{"compound": "Mo3Se4Te2", "space_group": "P-3m1", "method": "r²SCAN+rVV10", "electronic DOS in a window of about ±0.2 eV centered on the Fermi energy [states/eV per atom]": 0.313}
{"compound": "LaNi2Si2", "space_group": "I4/mmm", "method": "LAK", "electronic DOS in a window of about ±0.2 eV centered on the Fermi energy [states/eV per atom]": 0.738}
{"compound": "Nb2RuMo4", "space_group": "R3m", "method": "MS2", "electronic DOS in a window of about ±0.2 eV centered on the Fermi energy [states/eV per atom]": 0.697}
{"compound": "NiMgZn5", "space_group": "P4/mmm", "system": "on the lattice of NiAgZn5", "method": "mBEEF", "electronic DOS in a window of about ±0.2 eV centered on the Fermi energy [states/eV per atom]": 0.344}
{"compound": "Ba2Sr2Cu", "space_group": "P4/mmm", "method": "r²SCAN", "electronic DOS in a window of about ±0.2 eV centered on the Fermi energy [states/eV per atom]": 0.953, "orientationally averaged unscreened plasma frequency [eV]": 2.424, "ab-plane unscreened plasma frequency [eV]": 2.411, "Drude plasma energy ħω_p along the c axis [eV]": 2.449, "directionally averaged resistivity–mean free path product [10⁻¹⁶ Ω m²]": 31.06, "in-plane ρλ product [10⁻¹⁶ Ω m²]": 32.74}
{"compound": "NbW2S4", "space_group": "C2/m", "method": "r²SCAN+D3(BJ)", "electronic DOS in a window of about ±0.2 eV centered on the Fermi energy [states/eV per atom]": 0.409}
{"compound": "Ga3AlN3As", "space_group": "P3m1", "method": "HSE", "electronic DOS in a window of about ±0.2 eV centered on the Fermi energy [states/eV per atom]": 0.045}
{"compound": "δ-Al3Ni2", "system": "+0.75% shear deformation between [0001] and [11-20]", "method": "HSE", "electronic DOS in a window of about ±0.2 eV centered on the Fermi energy [states/eV per atom]": 0.206, "energy difference ΔE with respect to the unstrained lattice [meV/atom]": 0.235, "τ [GPa]": 0.758}
{"compound": "ZrSi2-type HfGe2", "system": "(001) in-plane biaxial strain of -1.5%", "method": "r²SCAN+D3(BJ)-ATM", "electronic DOS in a window of about ±0.2 eV centered on the Fermi energy [states/eV per atom]": 0.243, "energy difference ΔE with respect to the unstrained lattice [meV/atom]": 5.670, "mean in-plane stress (negative in compression) [GPa]": -3.505}
{"compound": "Nb2WCN2", "space_group": "Amm2", "system": "+1.5% shear deformation between [010] and [001]", "method": "GGA-PBEsol", "electronic DOS in a window of about ±0.2 eV centered on the Fermi energy [states/eV per atom]": 0.183, "energy difference ΔE with respect to the unstrained lattice [meV/atom]": 1.445, "τ [GPa]": 2.960}
{"compound": "L12 TiIr3", "space_group": "Pm-3m", "method": "r²SCAN", "electronic DOS in a window of about ±0.2 eV centered on the Fermi energy [states/eV per atom]": 0.648, "average Fermi velocity [10⁵ m/s]": 4.910}
{"compound": "TiAg", "space_group": "Pmma", "system": "+2.4% biaxial (010) strain at constant perpendicular cell length", "method": "HSE", "electronic DOS in a window of about ±0.2 eV centered on the Fermi energy [states/eV per atom]": 0.619, "spin polarisation in the vicinity of the Fermi level [%]": -4.41, "maximum site-projected spin moment [μB]": 1.344, "mean in-plane stress (negative in compression) [GPa]": 5.325}
{"compound": "Hf2Mo3Pt", "space_group": "R-3m", "system": "cell parameters taken from Hf2Ta3Pt", "method": "HSE", "electronic DOS in a window of about ±0.2 eV centered on the Fermi energy [states/eV per atom]": 0.782}
{"compound": "TaPtSe3Te", "space_group": "Cm", "system": "(100) in-plane biaxial strain of -2.4%", "method": "r²SCAN+D3(BJ)", "remark": "doubtful: the average over energy may be far from the value at the Fermi level itself, and can even change the other way", "electronic DOS in a window of about ±0.2 eV centered on the Fermi energy [states/eV per atom]": 0.553}
{"compound": "Ti3ZnN", "space_group": "Pm-3m", "method": "LDA", "electronic DOS in a window of about ±0.2 eV centered on the Fermi energy [states/eV per atom]": 0.676}
{"compound": "Hf2ZrS4Te2", "space_group": "P3m1", "system": "under an applied pressure of 2 GPa", "method": "rVV10", "electronic DOS in a window of about ±0.2 eV centered on the Fermi energy [states/eV per atom]": 0.273}